Task: estimate the HSE06 result for a F substitutional on O (site 2 of 3) in HgZn3O4 [Pmn2_1] (1 in 16).
Answer: calculated energy of the lowest unoccupied state relative to the highest occupied state 0.000 eV

Q: What does HSE12 give for a Pd substitutional on Si (site 6 of 8) in 24R-silicon carbide [R3m] (12.5% Pd)?
A: The calculated energy of the lowest unoccupied state relative to the highest occupied state is 0.000 eV and the maximum local spin moment is 0.024 Bohr magnetons.

Q: What does PBEsol give for a Tl substitutional on Cd (site 5 of 5) in Cd5ZnSe5Te [Pmm2] (1 in 10)?
A: The calculated energy of the lowest unoccupied state relative to the highest occupied state is 0.000 eV.

Task: estimate the HISS result for a S substitutional on Cl (site 3 of 3) in a sheet of VNICl3 (16.7% S).
Answer: calculated energy of the lowest unoccupied state relative to the highest occupied state 0.000 eV

Task: estimate the r2SCAN result for Pb substituting for In (site 4 of 6) in In6PAs4Sb [P3m1] (1 in 18).
Answer: calculated energy of the lowest unoccupied state relative to the highest occupied state 0.000 eV

Task: estimate the HISS result for CaRuO4 [I41].
Answer: calculated energy of the lowest unoccupied state relative to the highest occupied state 2.947 eV and maximum local spin moment 1.036 Bohr magnetons

Task: estimate the r2SCAN result for a Ti substitutional on Fe in naquite (iron monosilicide) (6.25% Ti).
Answer: calculated energy of the lowest unoccupied state relative to the highest occupied state 0.000 eV

Task: estimate the MS-PBEl result for Y2CS [R-3m].
Answer: calculated energy of the lowest unoccupied state relative to the highest occupied state 0.043 eV

Q: What does SG4 give for an In substitutional on Pt (site 3 of 5) in Pt5S4Se5Te [P3m1] (1 in 15)?
A: The calculated energy of the lowest unoccupied state relative to the highest occupied state is 0.000 eV.

Task: estimate the DD-RSH-CAM result for SrB2PbO6 [R-3].
Answer: calculated energy of the lowest unoccupied state relative to the highest occupied state 5.342 eV

Q: What does HSE06 give for Li substituting for Mg (site 2 of 2) in Mg2SnZnO4 [Pm] (25% Li)?
A: The calculated energy of the lowest unoccupied state relative to the highest occupied state is 0.000 eV.

Q: What does PBEsol give for a Pb substitutional on Si in stannite-type Cu2HgSiTe4 (1 in 4)?
A: The calculated energy of the lowest unoccupied state relative to the highest occupied state is 0.000 eV.

Q: What does HISS give for an Au substitutional on Bi (site 2 of 2) in rhombohedral barium bismuthate (1 in 6)?
A: The calculated energy of the lowest unoccupied state relative to the highest occupied state is 1.456 eV.

Task: estimate the PBEsol result for Nb substituting for W in Co2WSi3 [P-4m2] (1 in 4).
Answer: calculated energy of the lowest unoccupied state relative to the highest occupied state 0.000 eV

Task: estimate the r2SCAN result for HgGeSb2 [I-42d].
Answer: calculated energy of the lowest unoccupied state relative to the highest occupied state 0.000 eV

Q: What does PBEsol give for a vanadium substitutional on Si (site 1 of 3) in SiGe [P6_3mc] (1 in 18) (remark: doubtful: the moment doesn't fit the electron count, so bands are partly filled on this k-mesh)?
A: The calculated energy of the lowest unoccupied state relative to the highest occupied state is 0.000 eV.

Task: estimate the WC result for a Sb substitutional on Se in Mg2SeTe [P4/mmm] (25% Sb).
Answer: calculated energy of the lowest unoccupied state relative to the highest occupied state 0.000 eV

Task: estimate the HISS result for Ga substituting for In (site 4 of 4) in In2BAs3 [P3m1] (1 in 16).
Answer: calculated energy of the lowest unoccupied state relative to the highest occupied state 0.046 eV

Task: estimate the PBEsol result for La substituting for Ba in Ba2SrHf2O7 [I4/mmm] (1 in 4).
Answer: calculated energy of the lowest unoccupied state relative to the highest occupied state 0.000 eV

Q: What does PBEsol give for the neutral P vacancy (site 1 of 2) in Zn2Sn2P3Sb [C2] (32-atom cell)?
A: The calculated energy of the lowest unoccupied state relative to the highest occupied state is 0.000 eV.

Task: estimate the LDA result for Bi substituting for Sb (site 2 of 2) in Ga3PAsSb [Cm] (25% Bi).
Answer: calculated energy of the lowest unoccupied state relative to the highest occupied state 0.000 eV

Task: estimate the vdW-DF result for a Sn substitutional on As (site 1 of 2) in In3As2Sb [P6_3mc] (1 in 12).
Answer: calculated energy of the lowest unoccupied state relative to the highest occupied state 0.000 eV

Task: estimate the HSE06 result for a Bi substitutional on Sn (site 1 of 4) in SiSn [P3m1] (1 in 16).
Answer: calculated energy of the lowest unoccupied state relative to the highest occupied state 0.000 eV

Task: estimate the HSE06 result for a Si substitutional on S in orthorhombic germanium monosulfide (25% Si).
Answer: calculated energy of the lowest unoccupied state relative to the highest occupied state 0.000 eV